Computed values

When a Sb<sub>Si</sub> center (next to 4 Hf, 2 Si and 3 Ti) in ordered Hf<sub>0.5</sub>Ti<sub>0.5</sub>Si [P2<sub>1</sub>/m] (1 in 16) is calculated with r2SCAN (remark: doubtful: it includes the strain energy of another functional's geometry), the substitution energy is 2.10 eV.